Computed values

Calculations on a Ga atom (bonded to 3 C, and to O of the surface) of intact adsorbed GaMe3 on hydroxylated MgO(111) substrate with 13.1 × 10¹⁴ bridging OH groups/cm² (coverage = 1.09/nm2) with HSE06 ΔSCF on r²SCAN+rVV10 geometries (remark: not checked against measurements) yield a XPS shift ΔEB of Ga 2p3/2 relative to Ga with 3 C neighbours in trimethylgallium vapour of -3.54 eV.
Calculations on a surface Ga atom (bonded to 3 As, and to Cl of the adsorbate; 0.2 Å below the adsorbate-free surface's top heavy atom) beside reacted SiHCl3 (split into Cl2HSi (on As) and Cl (on Ga)) on bare GaAs(110) (coverage 0.74 per nm²) with PBEsol ΔSCF on r²SCAN+rVV10 geometries (remark: its lab check passed, but had no case like this; other products may be lower) yield a ΔBE(Ga 2p3/2) vs. the substrate peak of 0.15 eV.
Calculations on a surface Ga atom (bonded to 3 N, and to F of the adsorbate; 0.1 Å below the adsorbate-free surface's top heavy atom; Ga-N 1.89 to 1.94 Å, Ga-adsorbate F 1.92 Å) beside intact adsorbed SiF4 on bare GaN(10-10) (coverage 1.01 per nm²) with HSE06 ΔSCF on r²SCAN+rVV10 geometries (remark: its lab check passed, but had no case like this; partly dissociated, with a bond stretched by over 18%) yield a ΔBE(Ga 2p3/2) vs. the substrate peak of 1.21 eV.
Calculations on a Ga atom (in C4H10Ga; bonded to 2 C, and to 2 O of the surface) of reacted GaEt3 (split into C4H10Ga (on O) and C2H5 (on Zn)) on hydroxylated wurtzite ZnO(0001) with a bridging OH density of 5.6 × 10¹⁴ cm⁻² (coverage = 0.92/nm2) with r²SCAN ΔSCF on r²SCAN+rVV10 geometries (remark: not checked against measurements; the slab has an unscreened polarization field; other products may be lower) yield a Ga 2p3/2 BE shift relative to Ga with 3 C neighbors in free GaEt3 molecules of -2.96 eV, an initial-state part of the Ga 2p3/2 shift (relative to Ga bonded to 3 C in gaseous GaEt3) of -2.13 eV and a final-state (screening) part of the Ga 2p3/2 shift (relative to Ga bonded to 3 C in gaseous GaEt3) of -0.83 eV.
With PBEsol ΔSCF on r²SCAN+rVV10 geometries, we obtain for a Ga atom (in C2H6Ga; bonded to 2 C, and to 3 Pt of the surface) of the adsorbed product of the step GaMe3 → GaMe2* + Me* on pristine Pt(111) (coverage = 0.94/nm2) (remark: not checked against measurements; the program warned about the relaxation's electronic state; the product may have lower forms) a work-function-corrected Ga 2p3/2 core-level shift relative to Ga bonded to 3 C in gaseous GaMe3 (adsorbate-free surface Φ added) of -1.42 eV.
Calculations on a Ga atom (in C2H5Ga; bonded to C, and to 3 Ta of the surface) of reacted GaEt3 (split into C2H5Ga (on Ta), C2H5 (on Ta), C2H4 (on Ta) and H (on Ta)) on bare Ta(110) (coverage 0.81 per nm²) with RPBE ΔSCF on r²SCAN+rVV10 geometries (remark: not checked against measurements; other products may be lower) yield a ΔBE(Ga 2p3/2) + Φ(adsorbate-free surface), relative to Ga coordinated to 3 C in gaseous GaEt3 of -2.02 eV.